Calculated properties

Calculations on V₇Ge [Pm3̄, no. 200] with r²SCAN yield an atomic volume of 13.3 Å^3/atom.

Calculations on NaLi₂AsO₄ [Pmn2₁, no. 31] with r2SCAN+rVV10 yield an atomic volume of 11.2 Å^3/atom.